DFT results

Task: estimate the phonons alone in r2SCAN, at 300 K result for Sc4TaN5 (space group C2/m).
Answer: mean free path of electrons at 300 K in r2SCAN 9.3 nm

Task: estimate the r2SCAN, from the optical spectrum result for Sr2Rh12Si7 (space group P-6).
Answer: plasma energy of the free electrons 2.05 eV